Simulation summary

Q: What does GGA-PBE give for orthorhombic GeO₄Ti (space group Cmmm, no. 65) (remark: doubtful: it includes the strain energy of another functional's geometry)?
A: The E_form is -2.3 eV per atom.

Q: What does r2SCAN+D3(BJ) give for a sheet of AgNO2 (space group Imm2) (1 layer)?
A: The E_form is 0.0 eV per atom.

Q: What does SevenNet-0 (machine-learned potential) give for cubic columbium carbide (space group F4̄3m, no. 216)?
A: The E_form is 0.0 eV per atom.
Experiment gives NbC (Fm-3m) a formation enthalpy of -138.9 kJ/mol (298 K).

Q: What does PET-OMat-S (machine-learned potential) give for cubic ordered Al₀.₂₅Ga₀.₇₅Sb (space group P4̄3m, no. 215)?
A: The E_form is -0.1 eV per atom.

Task: estimate the LAK result for SnSi7C8 (space group Cm) (remark: doubtful: it includes the strain energy of another functional's geometry).
Answer: E_form -0.1 eV per atom

Q: What does GGA-PBEsol give for HfZr (space group P-6m2) (remark: doubtful: it includes the strain energy of another functional's geometry)?
A: The E_form is 0.0 eV per atom.

Q: What does PW91 give for orthorhombic ordered Sc₀.₅In₀.₅N (space group Pmmn, no. 59) (remark: doubtful: it includes the strain energy of another functional's geometry)?
A: The E_form is -0.8 eV per atom.

Q: What does r²SCAN give for rhombohedral K₂P₃Pb (space group R3̄m, no. 166)?
A: The E_form is 0.0 eV per atom.

Task: estimate the SevenNet-l3i5 (machine-learned potential) result for trigonal GeSi₆Sn₅ (space group P31m, no. 157).
Answer: E_form 0.2 eV per atom

Task: estimate the PBE+D3(BJ) result for a 2D slab of monoclinic HfS₄Sn (space group C2/m, no. 12) (1L).
Answer: E_form -1.0 eV per atom

Task: estimate the GGA-PBE result for monoclinic ordered Ga₀.₆In₀.₄As₀.₂Sb₀.₈ (space group Cm, no. 8) (remark: doubtful: it includes the strain energy of another functional's geometry).
Answer: E_form -0.2 eV per atom

Task: estimate the GGA-PBEsol result for tetragonal platinum dibismuthide (space group I4/mmm, no. 139).
Answer: E_form -0.1 eV per atom

Q: What does vdW-DF-cx give for orthorhombic Li₄N₃PSi₂ (space group Amm2, no. 38)?
A: The E_form is -0.3 eV per atom.

Q: What does vdW-DF-C09 give for orthorhombic strontium hafnium oxide (space group Pnma, no. 62) (remark: doubtful: it includes the strain energy of another functional's geometry)?
A: The E_form is -3.7 eV per atom.
As measured, it has a formation enthalpy of -426.26 kcal/mol (298 K).

Task: estimate the SevenNet-l3i5 (machine-learned potential) result for zinc-blende cadmium monoxide.
Answer: E_form -1.0 eV per atom
In the lab, CdO (fcc, Fm-3m) shows a formation enthalpy of -258.2 kJ/mol, or -1.338 eV/atom (298 K).

Q: What does SevenNet-0 (machine-learned potential) give for orthorhombic Cd₂SeTe₂Zn (space group Imm2, no. 44)?
A: The E_form is -0.5 eV per atom.